Computed values

When the cubic Nb (100)/trigonal BaMg2Sb2 (10-11) interface, coincidence cell 3 is calculated with r2SCAN+rVV10 with HSE06 band edges (remark: this method failed a lab check: a barrier's change between two metals on one substrate), the barrier height Φ_Bn is 0.533 eV and the barrier height Φ_Bp is 0.633 eV.
We ran r2SCAN on Ti2Si in I4/mcm, #140 and found that its energy liberated by reaction with solid Al is 1.05 eV per Al atom and its first-step aluminum uptake by weight of starting material is 3.3 %.
We ran r2SCAN+rVV10 with HSE06 band edges on the cubic K (111)/hexagonal Na3As (0001) interface (remark: this method failed a lab check: a barrier's change between two metals on one substrate) and found that its barrier height Φ_Bn is -0.365 eV and its barrier height Φ_Bp is 1.08 eV.
We ran r2SCAN+rVV10 on Fm-3m PbSe(110) on I41/amd TiO2(101) and found that its ideal work of separation is 0.411 J/m², its shortest interfacial contact distance is 2.55 Å and its dipole potential step across the interface is -0.530 eV.
When orthorhombic BiF3 (010) grown on cubic SnTe (100) is calculated with r2SCAN+rVV10, the ideal work of separation is 0.317 J/m², the shortest interfacial contact distance is 2.85 Å and the dipole potential step across the interface is -0.0138 eV.
When the Ge/AlGaAs (Al fraction 0.375) heterojunction grown on Ge(110) is calculated with HSE06 + SOC, the barrier height for holes going from the first layer to the second layer is 0.839 eV, the computed band gap of the first layer is 0.716 eV and the computed band gap of the second layer is 1.81 eV.
We ran r2SCAN with hybrid band edges on a film of a-B0.6Lu0.4O1.5 on GaN (remark: a learned potential made the glass) and found that its valence band offset (barrier for holes) is 1.29 eV.
When tetragonal SrHBr (001) grown on orthorhombic RuSb2 (101) is calculated with r2SCAN+rVV10, the ideal work of separation is 0.277 J/m², the shortest interfacial contact distance is 3.17 Å and the dipole potential step across the interface is -0.292 eV.
We ran r2SCAN+rVV10 on tetragonal Sn (100) grown on cubic AcH2 (110) and found that its ideal work of separation is 1.21 J/m², its shortest interfacial contact distance is 3.20 Å and its work function of the film minus that of the substrate is 2.28 eV.
We ran r2SCAN on the a-SiO2–NbZn interface (remark: a learned potential made the glass) and found that its effective workfunction Φ_eff is 3.98 eV, its separated-electrode WF is 4.09 eV and its unrelaxed interfacial separation energy per unit area is 0.743 J/m².
We ran r2SCAN+rVV10 with HSE06 band edges on tetragonal BaTiO3 (100) on a cubic MgS (100) substrate and found that its barrier height for holes going from the film to the substrate is -1.59 eV and its barrier height for electrons going from the substrate to the film is -2.14 eV.
When Sc8ZrN6 in R-3, #148 is calculated with r2SCAN, the formation energy is -1.73 eV atom⁻¹.
We ran r2SCAN+rVV10 with HSE06 band edges on tetragonal BaHCl (001) on a tetragonal Cu2ZnGeTe4 (001) substrate and found that its barrier height for holes going from the film to the substrate is -1.56 eV and its barrier height for electrons going from the substrate to the film is 2.49 eV.
When cubic TiC (100) grown on cubic CaS (100) is calculated with r2SCAN+rVV10, the shortest interfacial contact distance is 2.98 Å and the dipole potential step across the interface is 0.635 eV.
We ran r2SCAN+rVV10 with HSE06 band edges on tetragonal Cu2S (101) on an orthorhombic BaTiO3 (100) substrate and found that its barrier height for holes going from the film to the substrate is 0.588 eV and its barrier height for electrons going from the substrate to the film is -1.61 eV.
We ran r2SCAN+rVV10 on cubic TiTc (110) grown on W (110) [Im-3m] and found that its ideal work of separation is 7.01 J/m², its shortest interfacial contact distance is 2.62 Å and its work function of the film minus that of the substrate is -0.380 eV.
When the cubic Pt (110)/tetragonal AgGaS2 (101) interface is calculated with r2SCAN+rVV10 with HSE06 band edges (remark: this method failed a lab check: a barrier's change between two metals on one substrate), the barrier height Φ_Bn is 1.31 eV and the barrier height Φ_Bp is 0.963 eV.
When hexagonal Ta3AlC2 (0001) grown on cubic CoCr2O4 (111) is calculated with r2SCAN+rVV10 (remark: this method failed a lab check: work of separation), the ideal work of separation is 2.91 J/m².
We ran r2SCAN+rVV10 on I41/amd BaCu2O2(001) on Pm-3m BaSnO3(100) and found that its ideal work of separation is 2.57 J/m², its shortest interfacial contact distance is 2.00 Å and its dipole potential step across the interface is -0.846 eV.
When Ba2InNbO6 in Fm-3m, #225 is calculated with r2SCAN+rVV10, the adhesion energy per unit area on Ag(001) calculated with r2SCAN+rVV10 is 1.19 J/m² and the wetting ratio with the silver (001) surface calculated using r2SCAN with the rVV10 van der Waals correction is 0.47.
We ran r2SCAN+rVV10 with HSE06 band edges on the rhombohedral NiS (11-20)/rhombohedral RbErS2 (10-14) interface (remark: this method failed a lab check: a barrier's change between two metals on one substrate; 4f levels left out) and found that its barrier height Φ_Bn is 2.35 eV and its barrier height Φ_Bp is 0.813 eV.
We ran r2SCAN+rVV10 on hexagonal Nb2GaC (10-10) grown on orthorhombic PtO2 (010) (remark: this method failed a lab check: work of separation) and found that its ideal work of separation is 4.18 J/m².
We ran HSE06 with r2SCAN's spin-orbit shift on the 2D heterostructure arsenene/PtTe2 and found that its computed band gap of the bottom layer is 0.646 eV and its computed band gap of the top layer is 2.12 eV.
We ran HSE06 with r2SCAN's spin-orbit shift on the 2D heterostructure BiITe/WSSe and found that its computed band gap of the bottom layer is 1.90 eV and its computed band gap of the top layer is 1.17 eV.
We ran r2SCAN+rVV10 on hexagonal Zr5Si3 (10-10) grown on hexagonal WC (10-11) and found that its ideal work of separation is 4.12 J/m², its shortest interfacial contact distance is 2.43 Å and its work function of the film minus that of the substrate is -0.525 eV.
When the Sr2CuO2Br2 homobilayer is calculated with r2SCAN+rVV10 (remark: this method failed a lab check: normal stiffness), the normal interface stiffness (K_nn) is 37.1 GPa/nm.
When the Mo (100)/1L Sb2Te3 junction is calculated with r2SCAN+rVV10 (remark: the sheet didn't stay whole), the unrelaxed separation energy per unit area is 3.96 J/m², the interfacial spacing is 1.88 Å, the WF of the contact is 3.96 eV and the ΔE_vac on adding the sheet is 0.453 eV.
We ran r2SCAN+rVV10 on Ibam Ba2ZnSb2(010) on P-31m CdAs2O6(10-12), fit 2 and found that its ideal work of separation is 1.60 J/m², its shortest interfacial contact distance is 2.52 Å and its dipole potential step across the interface is -2.68 eV.
When rhombohedral Y2C (10-14) grown on monoclinic HfZrO4 (001) [ferroelectric hafnia (100)] is calculated with r2SCAN+rVV10, the shortest interfacial contact distance is 2.23 Å and the dipole potential step across the interface is -1.22 eV.
When BaTaO3 in Pm-3m, #221 is calculated with r2SCAN, the mass density is 8.88 g/cc, the ΔE vs. competing phases is 39 meV/atom, the E_coh is 6.82 eV atom⁻¹ and the electronic density of states at the Fermi level N(E_F) is 0.23 per eV per atom.
When orthorhombic Ta5B6 (111) grown on orthorhombic SnS (100) is calculated with r2SCAN+rVV10 (remark: this method failed a lab check: work of separation), the ideal work of separation is 1.56 J/m².
When tetragonal Sn (101) grown on orthorhombic BaSiO3 (001), coincidence cell 2 is calculated with r2SCAN+rVV10 (remark: this method failed a lab check: work of separation), the ideal work of separation is 0.455 J/m².